monoclinic W2GeSi3 (P21/m, monoclinic)
functional: DFT (PBEsol)
K0: 221 GPa